Computed values

RbBa2Ta3O10 (P4/mmm) was studied in r2SCAN+rVV10, where its ΔHf equals -3.21 eV per atom.

Within PBE, tetragonal holmium magnesium silicide (Ho₂MgSi₂) (P4/mbm, #127) is found to have a ΔHf of -0.71 eV per atom.

Within r²SCAN, orthorhombic copper rhodium chloride (CuRhCl₄) (Imma, #74) is found to have a ΔHf of -0.72 eV per atom.

rhombohedral strontium zirconium nitride (SrZrN₂) (R3̄m, #166) was studied in r²SCAN, where its ΔHf equals -1.56 eV per atom.

β-RuP4 (P-1) was studied in PBE, where its ΔHf equals -0.48 eV per atom.

inverse spinel NiCo₂O₄ (P4₁22, #91) was studied in r2SCAN+U, where its ΔHf equals -1.19 eV per atom.

Within PBE, tetragonal intermetallic Ti₂MoCu (P4/mmm, #123) is found to have a ΔHf of -0.14 eV per atom.

rhombohedral lithium vanadium fluoride (LiV₂F₆) (R3, #146) was studied in r2SCAN+U, where its ΔHf equals -3.12 eV per atom.